Computed values

compound, space group, method, result
MnRu3Si6, P-4c2, DFT (r2SCAN), formation energy per atom -0.45 eV atom⁻¹
Mg4Cu3Zn11, P-1, DFT (r2SCAN), atomic volume 14.8 Å³/atom